Computed values

When C at a vacancy of Au near Au on Al's site in Al1 Au1 (P21/m) (replacing one 2e Al atom whose nearest neighbor is Au at 2.61 Å, cell with β = 92°) is calculated with DFT-r2SCAN (remark: may depend on the cell's size), the C offset from the closest perfect-lattice Au site is 1.58 Å.